DFT results

Within HSE06 on r2SCAN geometries, InAlP₂ (space group P-4m2) with 12.5% of the In atoms replaced by Si (1.4×10²¹ cm⁻³) (ordered-alloy model without spin-orbit coupling, periodic arrangement of neutral dopant atoms, undoped bulk r2SCAN cell dimensions) (remark: this method missed its lab check; the sampled k-points may miss some valleys) is found to have a conduction-electron optical mass m_opt of 0.432 mₑ and an unscreened plasma energy ħω_p of 2.08 eV.
hydrogen-doped anatase TiO₂ (I41/amd), 3.12% O-site substitution, 1.8×10²¹ cm⁻³ (neutral dopants on a regular lattice, r2SCAN cell of the dopant-free crystal, SOC off) was studied in LAK on r2SCAN geometries (remark: the same calculation in HSE06 missed its lab check), where its conduction-electron optical mass m_opt equals 1.33 mₑ and its unscreened plasma energy ħω_p equals 1.38 eV.
ZnTe (F-43m) with Cl on 1.56% of the Te sites (2.8×10²⁰ cm⁻³) (periodic array of neutral dopants, at the undoped r2SCAN+rVV10 lattice, no spin-orbit coupling) was studied in r2SCAN meta-GGA (remark: the same calculation in HSE06 missed its lab check; the sampled k-points may miss some valleys), where its conduction-electron optical mass m_opt equals 0.235 mₑ and its unscreened plasma energy ħω_p equals 1.28 eV.
Within LAK on r2SCAN geometries, W-doped cubic SrTiO₃ (Pm-3m) with 3.7% of the Ti sites substituted (6.2×10²⁰ cm⁻³) (neutral dopants on a regular lattice, r2SCAN cell of the dopant-free crystal, SOC off) (remark: the same calculation in HSE06 missed its lab check; the mass is rough, as the band is strongly mixed) is found to have a conduction-electron optical mass m_opt of 0.753 mₑ and an unscreened plasma energy ħω_p of 1.51 eV.
Within HSE06 on r2SCAN+rVV10 geometries, HfS₂ (P-3m1) with 5.56% of the S sites occupied by Cl (1.7×10²¹ cm⁻³) (bulk layered structure, periodically repeated neutral impurities, r2SCAN+rVV10 lattice of the pure host, spin-orbit coupling not included) (remark: this method missed its lab check) is found to have a conduction-electron optical mass m_opt of 0.714 mₑ and an unscreened plasma energy ħω_p of 1.79 eV.